First-principles data

- Si(NH2)F2–N(SiH3)2 molecule in water, prior to attack on the bond marked by the dash: ωB97M-V/SMD//B3LYP-D4 Si(central)–N(leaving) Wiberg index 0.79, central Si atomic charge (IAO) 1.95 e, partial charge on the leaving nitrogen from intrinsic atomic orbital analysis -1.35 e, highest occupied orbital eigenvalue εH -10.214 eV, E_LUMO (possibly a diffuse state) 0.811 eV